Calculated properties

Formula  Symmetry  Case  Method  Remark  Result
bare Co(0001) surface  -  surface Co atom (bonded to 9 Co, and to Cl of the adsorbate; 0.1 Å above the adsorbate-free surface's top heavy atom; one of 4 alike) beside intact adsorbed HfCp2Cl2, surface coverage 1.19 nm⁻²  RPBE ΔSCF on r2SCAN+rVV10 geometries  its lab check passed, but had no case like this; its calibration, in a metal, may not carry over; about the mean of a spin-split line  EB(Co 2p3/2) (EF = 0, calibrated to one experimental line) 778.08 eV
clean copper (100) surface  -  ordered monolayer of the sulfonic acid C4H10O3S (R-SO3H → RSO3* + ½ H2, R = butyl)  optB88-vdW on rev-vdW-DF2 geometries  not checked against measurements; a small difference, which magnifies errors  energy change per molecule added on taking the packing density from 3.94 to 4.51 per nm² (negative if energy is released) -2.1 eV; energy change per molecule added on taking the packing density from 4.51 to 5.26 per nm² (negative if energy is released) -1.0 eV
interstitial H atom near the interface of a HfO2 layer on Ge(001)  -  3.8 Å into the amorphous HfO2 from interface 1, the upper (001) face of Ge against HfO2, bonded to 1 O at charge +1, bonded to 3 Hf at charge -1  TASK  one site in one model; shallow levels aren't counted; includes a wider rearrangement of the stack; its depth differs with its charge  Fermi-level-independent charge state within the band gap of Ge 1 e
missing O atom near the interface of amorphous La2O3 with amorphous HfO2  -  0.5 Å into the amorphous La2O3 from interface 1, total charge +2, reaction: among the atoms of H in the O vacancy + H on a nearby anion, a step that breaks La-O, La-O, La-O, La-O, La-H, Hf-O, Hf-H and O-H and forms La-H, La-O, La-O, La-O, La-H, La-H, O-H, Hf-O and Hf-H  HSE06 + transition-state theory with a kT/h prefactor  one path at one site in one model; a more direct path may be much lower; may include a change elsewhere in the stack; the reactants have a lower arrangement; not checked against measurements  log10 of the zero-point-energy-corrected forward reaction frequency in Hz (s⁻¹) at 125 °C 1.4; log10 of the zero-point-energy-corrected forward reaction frequency in Hz (s⁻¹) at 400 °C 6.3
initially bare Rh(100), after adsorbing 7.0 I per nm²  -  removal of one surface atom as Rh(g), 1.15 nm² cell  r2SCAN+rVV10  not checked against measurements; an upper bound; r2SCAN+rVV10's magnetism here may be an artefact  ΔE_removal at the most favorable site found, with any ligands drawn from the surface 6.00 eV
Al(CH3)2Cl* + RuCl2(CO)3* → Al(CH3)2Cl2* + RuCl(CO)3* step on the (110) surface of RuAl with mixed Al/Ru termination  -  -  harmonic transition-state theory on optB88-vdW//rev-vdW-DF2  the same calculation in rev-vdW-DF2 missed its lab check on barriers; a lower minimum lies just before the saddle; only an estimate, as no saddle converged; further bonds break past the saddle  200 °C forward rate constant per site at unit coverages, log10(k/s⁻¹) 12.9; 300 °C forward rate constant per site at unit coverages, log10(k/s⁻¹) 12.7; 400 °C forward rate constant per site at unit coverages, log10(k/s⁻¹) 12.5
diamond (C)  -  (Be_C–V_C) defect complex, charge -3, spin 1/2, about Cs symmetry, nucleus: C with 3 C at 1.51 to 1.53 Å and 1 Be at 1.78 Å, 2.96 Å from the atom with the most spin, mean of 2 alike  HSE06 hybrid DFT  -  ¹³C hyperfine A-tensor eigenvalue closest to zero 34.4 MHz; ¹³C hyperfine tensor eigenvalue with the second-largest absolute value 35.0 MHz; A(¹³C) principal value (largest in magnitude) 56.0 MHz; core spin-polarisation contribution to the ¹³C Fermi contact term -7.59 MHz
monoclinic HfO2  P2_1/c, #14  Rh_Hf defect, charge 0, spin 1/2, about C1 symmetry, nucleus: O with 3 Hf at 2.15 to 2.30 Å and 1 Rh at 2.17 Å, 2.17 Å from the atom with the most spin  DD-PBE0 on HSE06 geometries  -  isotropic hyperfine interaction with the oxygen-17 nucleus -5.72 MHz; electron–nuclear dipolar coupling constant T for ¹⁷O (A∥ = A_iso + 2T) -2.37 MHz; ¹⁷O quadrupole coupling constant -3.73 MHz; net spin within the atom's Voronoi cell 0.009 electrons
In–O bond cleavage in In(OH)2(H2O)-OIn(OH)2(H2O) (a cluster model of In2O3) by HF together with H3O⁺ in aqueous solution  -  3 extra explicit H2O, [preassociated etchant] = 1 M, via initial coordination of the entering group to the metal  PBE0-D3(BJ)/SMD//B3LYP-D4  this method missed its lab check; a structure keeps a stray imaginary mode; the metal has fewer neighbors than in many solids, so may react far more easily than its film; the metal may hold too few waters; ωB97M-V's barriers on metals are below measured ones; forms with a further bridge, which can be much lower, were left out  overall free-energy barrier ΔG‡ (25 °C, largest climb from the reactants or any earlier minimum) 40.8 kJ mol⁻¹; log10 of the Eyring rate constant per bond (s⁻¹) at 25 °C and 1 M preassociated etchant 5.6
O vacancy with added H and F near the interface of SiO2 on Si(001) (model 2)  -  at a depth of 0.8 Å in the Si from interface 1  HISS  one site in one model; not checked against measurements  passivation reaction energy (negative if exothermic) exchanging atoms with H2 molecules and F2 molecules at a Fermi level at mid-gap of Si -3.89 eV; passivation reaction energy (negative if exothermic) from HF (Fermi level at mid-gap of Si) -0.85 eV
C substituting for O, with H added, near the a-HfO2/a-In2O3 interface  -  z = 2.3 Å into amorphous In2O3, with z = 0 at interface 1  HISS  one site in one model; includes a wider rearrangement of the stack; an unsure charge correction; the passivant doesn't stay bonded at the defect; its depth differs with its charge; not checked against measurements  binding energy of H relative to a free H atom (positive if bound), Fermi level at the VBM of amorphous In2O3 5.51 eV; Eb(H) at EF = midgap of a-In2O3 (vs. free H atom, Eb > 0 means bound) 4.03 eV; E_bind of H (isolated-atom reference, positive = stable against loss of the atom), EF at the amorphous In2O3 CBM 2.55 eV
a-Ga-Zn-O (cation ratio Ga:Zn = 1:5)  -  Zn atom (neighbours O at 1.91, 1.95 and 2.02 Å; H at 1.78 Å; nearest metal Zn at 2.95 Å; 1.78 Å from the defect) at an O vacancy holding two H (charge 0; as two H on metals; the missing O was bonded to 4 Zn; nearest metals Zn at 1.6 Å, Zn at 2.1 Å, Zn at 2.1 Å, Zn at 2.7 Å and Zn at 3.5 Å)  LAK on r2SCAN geometries  such values missed their lab check; a learned potential made the glass; includes a lasting rearrangement of the glass  C_Q (e²qQ/h) of ⁶⁷Zn -18.4 MHz; quadrupolar asymmetry parameter ηQ 0.58
amorphous In2O3  -  In atom (bonded to 5 O; 3.37 Å from the defect) at an O vacancy (charge +2; the missing O was bonded to 3 In; nearest metals In at 2.3 Å, In at 2.4 Å, In at 3.3 Å, In at 3.4 Å and In at 4.0 Å)  HSE06 on r2SCAN geometries  such values missed their lab check, which had only other elements; a learned potential made the glass; includes a lasting rearrangement of the glass  ¹¹⁵In nuclear quadrupole coupling constant (C_Q) 195 MHz
gas-phase reaction Hf(MeCp)2(CH3)2 + Si(NH2)4 → Hf(MeCp)(CH3)2(NH2) + Si(NH2)3(cyclo[C(CH3)CHCHCHCH])  -  second reactant: a molecular model of an amino group; surface modeled: silicon nitride  PBE0-D3(BJ)//ωB97X-D3(BJ)  not checked against measurements  reaction enthalpy ΔHr (298 K) 148.8 kJ mol⁻¹
amorphous In-Ga-Zn oxide (In:Ga:Zn = 1:3:2)  -  Ga atom (bonded to 5 O at 1.85 to 1.98 Å), defect-free, quenched sample 8  LAK on r2SCAN geometries  such values missed their lab check; a learned potential made the glass  ⁷¹Ga NMR quadrupolar coupling parameter C_Q 6.5 MHz
Zn monomer at a close-packed step on Nb(110)  -  -  transition-state theory on r2SCAN+rVV10 with PBEsol's prefactor  this method missed its lab check on barriers; the program warned about an electronic state; the slab's magnetism may be an artefact  downhill hop rate across the step edge, per path, 25 °C 21000 s⁻¹; downhill hop rate across the step edge, per path, 100 °C 820000 s⁻¹; downhill hop rate across the step edge, per path, 250 °C 5.2e+07 s⁻¹; downhill hop rate across the step edge, per path, 400 °C 5.2e+08 s⁻¹
clean iridium (111) surface  -  ordered monolayer of the alcohol C8H18O (R-OH → RO* + ½ H2, R = octyl), grafting density 4.49 molecules/nm², 2 per simulation cell  BEEF-vdW on rev-vdW-DF2 geometries  not checked against measurements  φ (uncoated substrate) 5.72 eV
α-cristobalite SiO2(101) slab bearing 4.9 single silanols (≡Si-OH) per square nanometer of surface  -  band of the O-H stretch of weakly hydrogen-bonded OH bonded to Si (the lower in wavenumber of 2 such; 2 modes per cell) at the reacting site after the step Zn-O-H* + HfCl4 → Zn-O-HfCl3* + HCl (earlier: ZnMe2 binds at O-H and loses Me as CH4, then H2O replaces the grafted group's Me with OH, releasing CH4), cell covering 1.6 square nanometres  DFT (PBEsol)  such values missed their lab check in r2SCAN+rVV10; the product may have lower forms  intensity-weighted average harmonic wavenumber 3516 cm⁻¹
gas-phase reaction Ru(C2H5)Cp(CO)2 + Si(NH2)(OSiH3)3 → Ru(NH2)Cp(CO)2 + Si(OSiH3)3(CH2CH3)  -  second reactant: a molecular model of an amino group on oxide; surface modeled: silicon oxynitride  PW6B95-D3(BJ)//ωB97X-D3(BJ)  not checked against measurements  reaction enthalpy ΔHr (298 K) 88.6 kJ mol⁻¹
Al  Fm-3m, #225  substitutional-interstitial Cu-B pair (Cu on the Al site), supercell with 108 lattice sites  PBEsol on rescaled r2SCAN geometries  not checked against measurements; may not be converged with the k-mesh  binding energy of the lowest-energy configuration found (positive = attractive) 0.046 eV
hydrogen-covered AlN(000-1)  -  reaction GeH4(g) + H* → GeH3* + H2(g) (exchange with a surface group; the molecule's Ge atom gives one of its own H atoms to the leaving group, and takes the surface's) at a surface N atom, 3/4-monolayer H on the top-layer atoms, 1.00 nm² in-plane cell  transition-state theory on r2SCAN+rVV10  not checked against measurements; a lower path may exist  log10 of the reaction rate per free site (s⁻¹) from the gas phase at 1 Torr and 1100 °C -2.1; log10 of the reaction rate per free site (s⁻¹) from the gas phase at 1 Torr and 1350 °C -0.6; log10 of the reaction rate per free site (s⁻¹) from the gas phase at 1 Torr and 1600 °C 0.5; log10 of the rate constant of crossing the barrier from an intermediate in s⁻¹, 1100 °C 3.1; log10 of the rate constant of crossing the barrier from an intermediate in s⁻¹, 1350 °C 4.8; log10 of the rate constant of crossing the barrier from an intermediate in s⁻¹, 1600 °C 6.0
zircon-type HfSiO4  -  Ni_Hf defect  HSE06 hybrid DFT  this method missed its lab check on levels  0–0 transition energy for electron capture starting from charge state -1 5.62 eV; reorganisation energy λ for electron capture by a centre of charge -1 1.09 eV; average phonon energy ⟨ħω⟩ for electron trapping at a defect of charge -1 74 meV; Huang–Rhys factor (lower bound) for electron capture in the -1 charge state 14.7; classical CC-diagram barrier to nonradiative electron trapping by a defect of charge -1 4.71 eV; emission maximum assuming radiative electron capture by a center of charge -1 4.53 eV
second transition state in the aqueous cleavage of the Si-O bond of Si(OSiH3)2F-OSiH3 (a cluster model of SiO2) by NH2OH (by its O)  -  3 further explicit waters, etchant at 1 mol/L, associative path; at this point: H transfer  B3LYP-D4/C-PCM  -  Si–O_LG distance (LG: leaving group) 1.846 Å; modulus of the imaginary frequency ωi 503 cm⁻¹
Ge(111), with one Cl on each top Ge atom, after adsorbing 1.6 Cl per nm²  -  removal of one surface atom as GeCl4(g), 1.25 nm² cell  rev-vdW-DF2//r2SCAN+rVV10  not checked against measurements; a rebuilt layer, which a real surface needn't reach; an upper bound  ΔE_removal at the most favorable site found, with any ligands drawn from the surface 1.06 eV